hybrid DFT (HSE06) gives InHg<sub>2</sub>AgSeS<sub>3</sub> [Cm] a theoretical band gap of 0.8 eV. DFT-PBEsol gives PdLaSiN [P4/nmm] a volume of 16 Å³/atom. DFT-PBEsol gives CSi<sub>9</sub> [I-4] a mean electron effective mass of 0.26 m_e. DFT (r2SCAN) gives Al<sub>2</sub>B<sub>2</sub>As<sub>3</sub>P [Pm] a hole mass (harmonic mean over directions) of 0.390 m_e, a highest zone-centre vibration of the computed cell of 629.6 cm⁻¹ and an energy of mixing from AlBP2 and AlBAs2 in the Pmn21 structure of 28.68 meV/atom.